Calculated properties

Rh5V4As5 (space group I-4) by HSE06 -> calculated electronic band gap 1.3 eV
α-PbO2-type CaCl2 by r²SCAN+rVV10 -> Pugh's ratio B/G 2.86, vl 4.68 km s⁻¹, shear wave velocity 2.29 km s⁻¹, average elastic wave velocity vm 2.57 km s⁻¹, Debye temperature 254 K, minimum lattice thermal conductivity 0.57 W/(m·K)
ScZn2Si2 (space group C2/m) by r2SCAN -> real relative permittivity (n² − k²) at 633 nm 2.7, ε″(633 nm) 19
ScLaSi4 (space group Pbam) by r2SCAN -> spectral width of the hyperbolic regime 0.00 eV, average interband ε₂ between 800 and 2500 nm 52